Compound & Symmetry & Method & Result \\
\hline
PtBi$_{2}$AgO$_{6}$ & R3 & r2SCAN meta-GGA & average volume per atom 14.4 A^3/atom \\
In$_{2}$Zn$_{2}$Ca & I4/mmm & r2SCAN meta-GGA & absorptive part of the interband relative permittivity at 0.5 eV 19; absorptive part of the interband relative permittivity at 0.75 eV 19; absorptive part of the interband relative permittivity at 1 eV 12; absorptive part of the interband relative permittivity at 1.25 eV 12; absorptive part of the interband relative permittivity at 1.5 eV 16; absorptive part of the interband relative permittivity at 2 eV 26 \\
PdRhLaGe$_{2}$ & P4/nmm & r2SCAN meta-GGA & shear modulus of elasticity 53.1 GPa; tensile modulus 140 GPa; Poisson's ratio σ 0.32; ρ$_{calc}$ 8.63 g/cc; bulk modulus 129 GPa; A^U 0.24 \\
BaRbAs$_{3}$ & C2/m & r2SCAN+rVV10 & energy above the convex hull 29 meV atom⁻¹; cohesion energy 3.26 eV per atom; ρ$_{calc}$ 4.49 g/cc \\
CoGeTeO6 & P-31c & r2SCAN+U & maximum spin moment within an atomic sphere 2.68 Bohr magnetons; average spin splitting in the highest 1 eV of occupied states 0.008 eV; average spin splitting in the lowest 1 eV of unoccupied states 0.003 eV; energy change from the most favourable altermagnetic order to the most favourable competing order 1.8 meV per magnetic atom \\
In$_{4}$IrY & Cmcm & r2SCAN meta-GGA & E$_{f}$ -0.49 eV per atom \\
RhRuSrGe$_{2}$ & I-4m2 & r2SCAN meta-GGA & Ru 4d PDOS per atom integrated over occupied states 7.6; DOS-weighted average of E − E$_{F}$ over occupied Ru 4d states -2.19 eV; Rh 4d PDOS per atom integrated over occupied states 8.5; DOS-weighted average of E − E$_{F}$ over occupied Rh 4d states -2.73 eV; Ge 4s PDOS per atom integrated over occupied states 1.5; DOS-weighted average of E − E$_{F}$ over occupied Ge 4s states -9.00 eV \\
PaMnCl$_{6}$ & P-31m & r2SCAN+U+rVV10 & mean Bader effective charge Q$_{B}$ of Mn 1.43 e; mean Bader effective charge Q$_{B}$ of Pa 2.47 e; mean Bader effective charge Q$_{B}$ of Cl -0.65 e \\